Calculated properties

formula  case  method  remark  energy to move that N into the electrode [eV]
a shorted capacitor of wurtzite Al0.67Sc0.33N (0001) between Ir-ended IrAl(001) electrodes  8 cation planes thick, ordered alloy with zigzag chains of the rarer cation, CsCl-type IrAl strained to fit the film, abrupt single-domain model, polarized from bottom to top, with one N moved from the film's outermost layer into the electrode at the top interface, one per 83 Å², neutral cell  PBEsol on r2SCAN+rVV10 geometries  not checked against measurements; the electrode is strained by up to 5.7%  3.67
a shorted capacitor of wurtzite AlN (0001) between RhAl(110) electrodes  8 cation planes thick, CsCl-type RhAl strained to fit the film, abrupt single-domain model, polarized from bottom to top, with one N moved from the film's outermost layer into the electrode at the top interface, one per 83 Å², neutral cell  PBEsol with a finer k-mesh on r2SCAN+rVV10 geometries  not checked against measurements; the electrode is strained by up to 6.4%  4.17
(0001)-oriented wurtzite Al0.67Sc0.33N between shorted (110)-oriented molybdenum electrodes  8 cation planes thick, ordered alloy with zigzag chains of the rarer cation, bcc Mo strained to fit the film, abrupt single-domain model, polarized from bottom to top, with one N moved from the film's outermost layer into the electrode at the bottom interface, one per 83 Å², neutral cell  PBEsol with a finer k-mesh on r2SCAN+rVV10 geometries  not checked against measurements; includes a change in the film far from the defect; includes a slide or shear of the stack  1.13